Simulation summary

When the decomposition of surface-bound RhO(CH₂CHCH₂) to surface-bound Rh(CH₂CHCH₂) and oxygen adatom on Rh(211) is calculated with rev-vdW-DF2, the Rh-O distance in the transition state (breaking bond) is 2.40 Å, the magnitude of the transition state's imaginary frequency (rigid slab) is 142 cm-1, the net Bader charge on the adsorbate in the transition state is -0.67 e and the zero-point correction to the forward barrier is 0.00 eV.